Crystal, Symmetry, Theory, Remark, ΔE_mix vs. R-3m Ge3Si3N8 and R-3m Zr3Si3N8 [meV per atom]
ordered ZrGe0.5Si1.5N4, #12, MACE-MPA-0 (machine-learned potential), doubtful: the cell and its end members may not have kept one structure, 99.83